DFT results

Formula, Symmetry, System, Method, Remark, Result
α-calcium fluoride, -, germanium-on-calcium substitution, DD-RSH-CAM, -, ZPL position for hole capture by a center of charge -1 10.52 eV; reorganization energy for hole capture by the q = -1 defect 2.69 eV; average phonon energy ⟨ħω⟩ for hole trapping at a defect of charge -1 36 meV; Huang–Rhys factor (lower bound) for hole capture in the -1 charge state 75.5; classical hole capture barrier (q = -1) 5.71 eV; PL band maximum ħω_max for radiative capture of a VBM hole in charge state -1 7.83 eV
ferroelectric lithium tantalate, -, interstitial molybdenum atom, r2SCAN with HSE06 band edges, a lower state may be missing; an unsure finite-size correction; the guest may have taken a host atom's site, "ZPL position for hole capture by a center of charge +4 2.73 eV; reorganization energy for hole capture by the q = +4 defect 1.02 eV; average phonon energy ⟨ħω⟩ for hole trapping at a defect of charge +4 71 meV; Huang–Rhys factor (lower bound) for hole capture in the +4 charge state 14.4; classical hole capture barrier (q = +4) 0.72 eV; spectral width of the emission at T = 300 K (h⁺ capture, initial q = +4) 0.67 eV"
ζ-niobium pentoxide, -, interstitial phosphorus atom, DD-RSH-CAM, a lower state may be missing; an unsure finite-size correction; this method missed its lab check on levels, ZPL position for hole capture by a center of charge +4 3.63 eV; reorganization energy for hole capture by the q = +4 defect 1.24 eV; average phonon energy ⟨ħω⟩ for hole trapping at a defect of charge +4 81 meV; Huang–Rhys factor (lower bound) for hole capture in the +4 charge state 15.4; classical hole capture barrier (q = +4) 1.16 eV; PL band maximum ħω_max for radiative capture of a VBM hole in charge state +4 2.39 eV
zircon-type hafnium silicate, -, boron-on-hafnium substitution, DD-RSH-CAM, this method missed its lab check on levels, "E_ZPL (electron capture, initial charge 0) 6.25 eV; reorganisation energy λ for electron capture by a centre of charge 0 1.64 eV; avg. phonon energy (e⁻ capture at q = 0) 85 meV; lower limit of the Huang-Rhys parameter for electron capture at q = 0 19.3; classical barrier for nonradiative electron capture in the 0 charge state 3.25 eV; free-to-bound emission peak (radiative electron capture, initial q = 0) 4.61 eV"
zincblende indium phosphide, F-43m, germanium-on-phosphorus substitution, DD-RSH-CAM, this method missed its lab check on levels, "E_ZPL (electron capture, initial charge 0) 0.99 eV; reorganisation energy λ for electron capture by a centre of charge 0 0.21 eV; avg. phonon energy (e⁻ capture at q = 0) 25 meV; lower limit of the Huang-Rhys parameter for electron capture at q = 0 8.6; classical barrier for nonradiative electron capture in the 0 charge state 0.70 eV; free-to-bound emission peak (radiative electron capture, initial q = 0) 0.77 eV"
α-gallium oxide, R-3c, carbon-on-oxygen substitution, r2SCAN with HSE06 band edges, -, "ZPL position for hole capture by a center of charge +2 2.45 eV; reorganization energy for hole capture by the q = +2 defect 1.12 eV; average phonon energy ⟨ħω⟩ for hole trapping at a defect of charge +2 82 meV; Huang–Rhys factor (lower bound) for hole capture in the +2 charge state 13.7; classical hole capture barrier (q = +2) 0.40 eV; spectral width of the emission at T = 300 K (h⁺ capture, initial q = +2) 0.74 eV"
ZnInGaO4, R3m, Cr on Zn's site, DFT-HSE06, this method missed its lab check on levels, ZPL position for hole capture by a center of charge +1 1.92 eV; reorganization energy for hole capture by the q = +1 defect 1.29 eV; average phonon energy ⟨ħω⟩ for hole trapping at a defect of charge +1 66 meV; Huang–Rhys factor (lower bound) for hole capture in the +1 charge state 19.6; classical hole capture barrier (q = +1) 0.08 eV
4H-SiC, P63mc, "Zn on Si's site, on the 2b site with 4 C neighbours at a mean 1.89 Å", r2SCAN with HSE06 band edges, -, "E_ZPL (electron capture, initial charge -1) 1.67 eV; reorganisation energy λ for electron capture by a centre of charge -1 0.24 eV; avg. phonon energy (e⁻ capture at q = -1) 85 meV; lower limit of the Huang-Rhys parameter for electron capture at q = -1 2.8; classical barrier for nonradiative electron capture in the -1 charge state 2.18 eV; emission linewidth at 300 K for electron capture by the -1 charge state 0.35 eV"
sphalerite zinc telluride, -, interstitial tungsten atom, DD-RSH-CAM, a lower state may be missing; this method missed its lab check on levels, ZPL position for hole capture by a center of charge 0 1.69 eV; reorganization energy for hole capture by the q = 0 defect 0.22 eV; average phonon energy ⟨ħω⟩ for hole trapping at a defect of charge 0 18 meV; Huang–Rhys factor (lower bound) for hole capture in the 0 charge state 12.2; classical hole capture barrier (q = 0) 2.49 eV; PL band maximum ħω_max for radiative capture of a VBM hole in charge state 0 1.47 eV
Si2ON2, Cmc21, interstitial Au, r2SCAN with HSE06 band edges, a lower state may be missing; the carriers may be the host's own, "ZPL position for hole capture by a center of charge 0 3.60 eV; reorganization energy for hole capture by the q = 0 defect 0.98 eV; average phonon energy ⟨ħω⟩ for hole trapping at a defect of charge 0 65 meV; Huang–Rhys factor (lower bound) for hole capture in the 0 charge state 15.0; classical hole capture barrier (q = 0) 1.76 eV; spectral width of the emission at T = 300 K (h⁺ capture, initial q = 0) 0.64 eV"
monoclinic hafnium oxide, P2_1/c, boron-on-hafnium substitution, r2SCAN with HSE06 band edges + a polaron self-interaction correction, this method missed its lab check on levels, "E_ZPL (electron capture, initial charge 0) 4.54 eV; reorganisation energy λ for electron capture by a centre of charge 0 1.27 eV; avg. phonon energy (e⁻ capture at q = 0) 59 meV; lower limit of the Huang-Rhys parameter for electron capture at q = 0 21.5; classical barrier for nonradiative electron capture in the 0 charge state 2.12 eV; emission linewidth at 300 K for electron capture by the 0 charge state 0.71 eV"
diamond-cubic germanium, -, substitutional hydrogen, r2SCAN with HSE06 band edges, an unsure finite-size correction; a less sure level; a charge may not be stable; this method missed its lab check on levels, "ZPL position for hole capture by a center of charge -2 0.43 eV; reorganization energy for hole capture by the q = -2 defect 0.07 eV; spectral width of the emission at T = 300 K (h⁺ capture, initial q = -2) 0.15 eV"
zincblende GeSi, -, platinum-on-germanium substitution, DD-RSH-CAM, -, ZPL position for hole capture by a center of charge -1 0.66 eV
alpha-gallium nitride, -, barium-on-gallium substitution, r2SCAN with HSE06 band edges, this method missed its lab check on levels, "E_ZPL (electron capture, initial charge 0) 2.02 eV; reorganisation energy λ for electron capture by a centre of charge 0 0.60 eV; avg. phonon energy (e⁻ capture at q = 0) 46 meV; classical barrier for nonradiative electron capture in the 0 charge state 0.85 eV; emission linewidth at 300 K for electron capture by the 0 charge state 0.46 eV"
B-tantalum pentoxide, -, indium-on-tantalum substitution, DD-RSH-CAM, -, "E_ZPL (electron capture, initial charge -1) 3.48 eV; reorganisation energy λ for electron capture by a centre of charge -1 1.85 eV; avg. phonon energy (e⁻ capture at q = -1) 50 meV; lower limit of the Huang-Rhys parameter for electron capture at q = -1 36.9; classical barrier for nonradiative electron capture in the -1 charge state 0.36 eV; free-to-bound emission peak (radiative electron capture, initial q = -1) 1.63 eV"
wurtzite AlN, P63mc, Fe on Al's site, r2SCAN with HSE06 band edges, this method missed its lab check on levels, "ZPL position for hole capture by a center of charge -1 3.72 eV; reorganization energy for hole capture by the q = -1 defect 0.62 eV; average phonon energy ⟨ħω⟩ for hole trapping at a defect of charge -1 85 meV; Huang–Rhys factor (lower bound) for hole capture in the -1 charge state 7.3; classical hole capture barrier (q = -1) 3.87 eV; spectral width of the emission at T = 300 K (h⁺ capture, initial q = -1) 0.56 eV"
α-AlF3, R-3c, Cu on Al's site, DFT-HSE06, this method missed its lab check on levels, "E_ZPL (electron capture, initial charge 0) 6.56 eV; reorganisation energy λ for electron capture by a centre of charge 0 1.75 eV; avg. phonon energy (e⁻ capture at q = 0) 85 meV; lower limit of the Huang-Rhys parameter for electron capture at q = 0 20.6; classical barrier for nonradiative electron capture in the 0 charge state 3.32 eV; free-to-bound emission peak (radiative electron capture, initial q = 0) 4.81 eV"
HfZrO4, P21, "interstitial B, an ordered alloy", r2SCAN with HSE06 band edges, a lower state may be missing, "ZPL position for hole capture by a center of charge +1 3.82 eV; reorganization energy for hole capture by the q = +1 defect 1.47 eV; spectral width of the emission at T = 300 K (h⁺ capture, initial q = +1) 0.86 eV"
zincblende gallium phosphide, F-43m, molybdenum-on-gallium substitution, r2SCAN with HSE06 band edges, -, "E_ZPL (electron capture, initial charge +1) 1.31 eV; reorganisation energy λ for electron capture by a centre of charge +1 0.15 eV; avg. phonon energy (e⁻ capture at q = +1) 32 meV; lower limit of the Huang-Rhys parameter for electron capture at q = +1 4.8; classical barrier for nonradiative electron capture in the +1 charge state 2.15 eV; emission linewidth at 300 K for electron capture by the +1 charge state 0.22 eV"
AlSb, F-43m, interstitial Cr, r2SCAN+rVV10 with HSE06 band edges, a lower state may be missing; the guest may have taken a host atom's site, "ZPL position for hole capture by a center of charge -1 1.52 eV; reorganization energy for hole capture by the q = -1 defect 0.40 eV; spectral width of the emission at T = 300 K (h⁺ capture, initial q = -1) 0.34 eV"
α-Si3N4, P31c, "Fe on Si's site, on the 6c site with 4 N neighbours at a mean 1.74 Å", DD-RSH-CAM, this method missed its lab check on levels, ZPL position for hole capture by a center of charge -2 4.96 eV; reorganization energy for hole capture by the q = -2 defect 0.73 eV; average phonon energy ⟨ħω⟩ for hole trapping at a defect of charge -2 109 meV; Huang–Rhys factor (lower bound) for hole capture in the -2 charge state 6.7; classical hole capture barrier (q = -2) 6.15 eV; PL band maximum ħω_max for radiative capture of a VBM hole in charge state -2 4.23 eV
InAl7N8, Cm, "Pb on In's site, an ordered alloy", DFT-HSE06, a charge may not be stable; this method missed its lab check on levels, ZPL position for hole capture by a center of charge 0 3.51 eV; reorganization energy for hole capture by the q = 0 defect 0.85 eV; average phonon energy ⟨ħω⟩ for hole trapping at a defect of charge 0 74 meV; Huang–Rhys factor (lower bound) for hole capture in the 0 charge state 11.5; classical hole capture barrier (q = 0) 2.07 eV; PL band maximum ħω_max for radiative capture of a VBM hole in charge state 0 2.66 eV
diamond cubic silicon, -, substitutional selenium, DFT-HSE06, -, "E_ZPL (electron capture, initial charge +2) 0.65 eV"
2H-tungsten disulfide, P6_3/mmc, chromium-on-tungsten substitution, DFT-HSE06, this method missed its lab check on levels, ZPL position for hole capture by a center of charge -1 0.90 eV